Simulation summary

crystal, case, functional, remark, water coverage [H2O per nm²]
(001) surface of antipolar orthorhombic (Pbca) Hf0.5Zr0.5O2, "long axis a, with water at a chemical potential of -1.0 eV from a free molecule's energy at 0 K, lowest termination found", r²SCAN+rVV10, not checked against measurements, 9.5